{"formula": "α-cristobalite SiO2(101) with 4.9 single silanols per nm²", "case": "Cl atom (in AlCl3HHfO2; bonded to Hf; one of 2 alike) of the adsorbed product of the step Al-O-H* + HfCl4 → Al-O-HfCl3* + HCl (earlier: AlMe3 monomer binds at O-H and loses Me as CH4, then H2O replaces the grafted group's Me with OH, releasing CH4 (twice)), coverage 0.61 per nm²", "xc": "PBEsol ΔSCF on r2SCAN+rVV10 geometries", "remark": "not checked against measurements; the product may have lower forms", "Cl 2p3/2 binding energy shift relative to Cl bonded to Hf in gas-phase HfCl4 [eV]": -1.81}
{"formula": "gaseous Ba(OH)2", "case": "name: dihydroxobarium", "xc": "ωB97M-V//ωB97X-D3(BJ)", "change in cation energy upon geometry optimization from the neutral structure [eV]": -1.16, "anion energy change on optimisation from the neutral molecule's geometry [eV]": -0.05}
{"formula": "OH-terminated amorphous Al2O3 (7.2 OH nm⁻²)", "case": "surface Al atom (bonded to 5 O, and to Cl of the adsorbate; 2.0 Å below the adsorbate-free surface's top heavy atom) beside the adsorbed product of the step O-H* + HfCl4 → O-HfCl3* + HCl, coverage 0.90 per nm²", "xc": "r2SCAN ΔSCF on r2SCAN+rVV10 geometries", "remark": "its lab check passed, but had no case like this; one small patch, and a learned potential made the glass; the surface is metastable, as it has a lower form; its calibration, in a metal, may not carry over; the product may have lower forms", "Al 2p3/2 BE (vs. E_vac of the adsorbate-free surface, one-point calibration to experiment) [eV]": 79.69}
{"formula": "clean Si(001)-(2×1)", "case": "reaction Si4H10(g) → Si2H5* + Si2H5* (dissociative adsorption; the two halves go to facing atoms of two dimer rows) at whichever two nearby dimer atoms give the lowest path (bare Si and bare Si), 2.36 nm² cell", "xc": "RPBE//r2SCAN+rVV10", "remark": "r2SCAN+rVV10 missed its lab check on barriers; a lower path may exist; a state with two lone dangling bonds may have a lower, spin-polarized form", "ΔE‡ (from the adsorbed state) [eV]": 0.57, "transition-state energy relative to the separated reactants [eV]": 0.75, "barrier for the reverse reaction [eV]": 1.83, "effective energy barrier (largest climb from any state to any later state on the path) [eV]": 0.75}